DFT results

Within PBEsol, NaCl-type zirconium monoarsenide is found to have a formation energy of -1.16 eV per atom.
Within SevenNet-l3i5 (machine-learned potential), IrPd$_{3}$Si$_{4}$ [P4mm] is found to have a formation energy of -0.45 eV per atom.
WSiC2 [P3m1] was studied in PBEsol, where its formation energy equals 0.25 eV per atom.
Within MACE-MPA-0 (machine-learned potential), Pd$_{3}$Zn$_{3}$SnGe [Pm] is found to have a formation energy of -0.32 eV per atom.
Zr$_{2}$RhGa [Pmmm] was studied in LDA (remark: doubtful: it includes the strain energy of another functional's geometry), where its formation energy equals -0.63 eV per atom.
La$_{2}$CoNiTe$_{6}$ [R-3] was studied in PBE, where its formation energy equals -0.76 eV per atom.
Within PBE, Lu$_{2}$Ge$_{2}$O$_{5}$ [P-3m1] (remark: doubtful: it includes the strain energy of another functional's geometry) is found to have a formation energy of -2.10 eV per atom.
Within revPBE, InBAl$_{2}$Sb$_{4}$ [Pmm2] is found to have a formation energy of 0.05 eV per atom.
Within PBE+U, Co$_{3}$Fe$_{2}$O$_{6}$ [Pnnm] is found to have a formation energy of -1.26 eV per atom.
Within PBE, Ga$_{2}$Al$_{2}$AsSb$_{3}$ [P-4m2] (remark: doubtful: it includes the strain energy of another functional's geometry) is found to have a formation energy of -0.19 eV per atom.
Within LDA, PbTiCSn [P3m1] (remark: doubtful: it includes the strain energy of another functional's geometry) is found to have a formation energy of 0.41 eV per atom.
Within MACE-MPA-0+D3(BJ) (machine-learned potential), ordered Ga$_{0.5}$Al$_{0.5}$N [Pmn2$_{1}$] is found to have a formation energy of -1.09 eV per atom.
Within SevenNet-l3i5 (machine-learned potential), AlInGa2O6 [R3] is found to have a formation energy of -2.01 eV per atom.
ordered Sn$_{0.5}$Ge$_{0.5}$Te [P2/m] (ordered, space group P2/m) was studied in PBEsol, where its formation energy equals -0.17 eV per atom.
CuInIr$_{4}$O$_{8}$ [F-43m] was studied in SevenNet-0 (machine-learned potential), where its formation energy equals -0.57 eV per atom.
Within PBEsol, TiGe [P4/nmm] is found to have a formation energy of -0.50 eV per atom.
HfVAsP [Imm2] was studied in PBE, where its formation energy equals -0.75 eV per atom.
Within LDA, cubic tantalum carbide is found to have a formation energy of -0.69 eV per atom. As measured, it has a formation enthalpy of -34.2 kcal/mol (NaCl type, 298 K).
PdAl$_{2}$Sn$_{2}$ [P-3m1] was studied in LDA, where its formation energy equals -0.19 eV per atom.
Within SevenNet-0 (machine-learned potential), TaWC$_{2}$ [Imm2] is found to have a formation energy of -0.18 eV per atom.
Within PET-MAD-S 1.6 (machine-learned potential), magnesium silicon arsenide [R-3m] is found to have a formation energy of -0.16 eV per atom.
Within PBE, CsLaNi$_{4}$As$_{4}$ [C2/m] is found to have a formation energy of -0.47 eV per atom.
AlB$_{2}$N$_{2}$P [P3m1] was studied in r2SCAN, where its formation energy equals -0.73 eV per atom.
Within LAK, Pd$_{6}$GeSi$_{2}$ [P-6] (remark: doubtful: it includes the strain energy of another functional's geometry) is found to have a formation energy of -0.52 eV per atom.
Within PBEsol, Cr$_{4}$AlGeC$_{2}$ [P-6m2] is found to have a formation energy of -0.19 eV per atom.
Within LDA, lithium indium oxide [R-3m] is found to have a formation energy of -1.99 eV per atom.
BaBiNiO$_{4}$ [Pnma] was studied in PBE+U, where its formation energy equals -1.78 eV per atom.
Ti$_{3}$Fe$_{4}$Al$_{4}$ [Immm] was studied in PBE, where its formation energy equals -0.16 eV per atom.
strontium stannate [Cmcm] was studied in PBE, where its formation energy equals -2.17 eV per atom.
Within rSCAN, zinc-blende molybdenum mononitride (remark: doubtful: it includes the strain energy of another functional's geometry) is found to have a formation energy of -0.17 eV per atom. In the lab, MoN (phase not stated) shows a formation enthalpy of -70 kJ/mol.
nickel subsulfide [R32] was studied in PET-OMat-S (machine-learned potential), where its formation energy equals -0.36 eV per atom. When it is measured, the formation enthalpy is -216 kJ/mol, or -0.4477 eV/atom (298 K).
NbMnCoIn [F-43m] was studied in LDA (remark: doubtful: it includes the strain energy of another functional's geometry), where its formation energy equals -0.02 eV per atom.